DFT results

crystal	system	theory	remark	result
(2×1) Si(001) with H termination everywhere else	band of the symmetric Si-H stretch of SiH3 bonded to Ge (one mode per cell) at the reacting site after the step SiH4(g) → SiH3* + H* (at the two atoms of one dimer (bare Ge and bare Ge)), cell covering 2.4 square nanometres	DFT (PBEsol)	the product may have lower forms	harmonic vibrational frequency 2130 cm^-1
α-cristobalite SiO2(101) with 4.9 NH2 per nm²	band of the antisymmetric deformation of CH3 bonded to N (mixed with the antisymmetric deformation of CH3 bonded to C; 6 modes per cell) at the reacting site after the step N-H* + Hf(NEtMe)4 → N-Hf(NEtMe)3* + HNEtMe, 1.6 nm² cell	DFT (PBEsol)	such values missed their lab check in r2SCAN+rVV10; one of several forms of this termination; the product may have lower forms	intensity-weighted band centre (harmonic) 1412 cm^-1
NH2/NH-terminated β-Si3N4(0001) (6.0 NH2 nm⁻², 6.0 NH nm⁻²)	band of the N-H stretch of hydrogen-bonded NH2 bonded to two Si (the higher in wavenumber of 2 such; one mode per cell) at the reacting site after the step N-H* + MoCl5 → N-MoCl4* + HCl, cell covering 1.5 square nanometres	r2SCAN+rVV10	such values missed their lab check in r2SCAN+rVV10; the product may have lower forms	harmonic vibrational frequency 3192 cm^-1; harmonic wavenumber after deuteration (H → D) 2330 cm^-1
m-hafnium oxide	C–Sc defect pair (CO–ScHf), charge +3, at a 3-fold site of O, C1 symmetry, local vibrational mode: the highest of 3, mainly a stretch of O-C	HSE06 at r2SCAN's lattice	its lab check passed, but had no case like this	harmonic frequency 1315 cm^-1